Simulation summary

DFT-PBEsol predicts that ordered Ni2Hf0.5Zr0.5Si2 (Cmmm) (-1% uniaxial deformation along [010]) has a lattice constant a of 5.286 Å, a lattice constant b of 9.517 Å, a lattice constant c of 5.286 Å, a density of 7.704 g/cm³, a mean distance to the nearest neighbour of 2.366 Å and a shortest distance from Zr to its first shell of neighbours of 2.880 Å.
LAK gives CrGeO3 (R-3) a calculated smallest direct gap of 1.231 eV.
DFT-PBE predicts that C11b WSi2 has an energy of formation of -0.3 eV per atom. In experiments on it, the formation enthalpy is -22.2 kcal/mol, or -0.321 eV/atom (298 K).
PET-OMAD-S (machine-learned potential) gives intermetallic Pt3Hg (Pm-3m) (biaxially strained by -0.8% in the (111) plane) an energy relative to the unstrained cell of 1.777 meV/atom and a mean in-plane stress, positive in tension of -2.233 GPa.
PET-OMat-S+D3(BJ) (machine-learned potential) gives BiSbNb2Cl16 (C2) (+1% uniaxial deformation along [010]) a volume of 29 Å³ per atom.
DFT-PBEsol predicts that the iron silicide Fe2Si3 (P-4c2) has a lattice constant a of 5.275 Å, a lattice constant c of 8.377 Å, a density of 5.584 g/cm³, a mean distance to the nearest neighbour of 2.198 Å, a shortest distance from Si to its first shell of neighbours of 2.182 Å and a longest distance from Si to its first shell of neighbours of 2.422 Å.
PET-OMat-S (machine-learned potential) predicts that the platinum nickel germanide PtNiGe2 (Pmc21) (-1% uniaxial deformation along [001]) has a volume of 15 Å³ per atom.
DFT-PBE gives a 2D slab of tin oxide SnO2 an ionization potential of 8.3 eV.
MACE-MPA-0 (machine-learned potential) predicts that ordered In0.5GaAl0.5O3 (R3) has an elastic constant C44 of 73.71 GPa, a Poisson's ratio (Hill average) of 0.300, a longitudinal speed of sound in a polycrystal of 7.003 km/s, a transverse speed of sound in a polycrystal of 3.746 km/s and an elastic Debye temperature of 571.6 K.
MACE-MPA-0 (machine-learned potential) gives ordered Mg0.5Cd0.5SnO3 (R3) a volume of 13 Å³ per atom.
MACE-MPA-0 (machine-learned potential) predicts that the cadmium magnesium nitride Cd2MgN2 (I4/mmm) has an energy of formation of 0.3 eV per atom.
SevenNet-l3i5 (machine-learned potential) gives LaB6 (Pm-3m) (remark: without LO-TO splitting) a top optical phonon of 1254 cm⁻¹. Measurements on LaB6 (Pm-3m) find a highest zone-centre phonon of 1242 cm⁻¹ (A1g mode, Raman).
rev-vdW-DF2 gives In2Te5 (I4/m) a bulk modulus of 20 GPa.
vdW-DF2 predicts that WMo2S6 (Cm) (+3% biaxial strain in the (001) plane) has a calculated smallest direct gap of 0.383 eV.
DFT-PBE gives the aluminum gallium arsenide Al2GaAs3 (I-4m2) a mean electron mass of 0.08 electron masses.
PET-MAD-S 1.6 (machine-learned potential) gives YSc2InN4 (R3m) (-0.75% biaxial strain in the (0001) plane) an energy relative to the unstrained cell of 1.756 meV/atom and a mean in-plane stress, positive in tension of -3.120 GPa.
DFT-PBEsol gives ordered Al0.25Ga0.75N (P-43m) a mean electron mass of 0.21 electron masses.
SevenNet-0 (machine-learned potential) predicts that intermetallic WRe7 (Pmmm) has a volume of 15 Å³ per atom.
DFT-PBEsol predicts that intermetallic CuSn2 (Cmmm) has a volume of 22 Å³ per atom.
PET-MAD-S 1.6 (machine-learned potential) predicts that HfZrTiGeO8 (I-4) (+0.75% uniaxial strain along [001]) has an energy relative to the unstrained cell of 0.559 meV/atom and a uniaxial stress, positive in tension of 2.143 GPa.
optB88-vdW predicts that the chromium oxide CrO3 (Ama2) (+3% uniaxial deformation along [100]) (remark: doubtful) has a hole mass (harmonic mean over directions) of 2.133 m_e.
DFT-PBEsol gives HfZr2N3 (P-3m1) a volume of 12 Å³ per atom.
DFT-PBEsol predicts that TaSi5C6 (P3m1) (biaxially strained by -0.8% in the (11-20) plane) has a density of states within about 0.4 eV of the Fermi level of 0.181 states/eV per atom, an energy relative to the unstrained cell of 2.294 meV/atom and a mean in-plane stress, positive in tension of -4.159 GPa.
DFT-PBEsol predicts that intermetallic SrPb (Cmcm) (-1% uniaxial deformation along [100]) has a calculated band gap of 0.0 eV.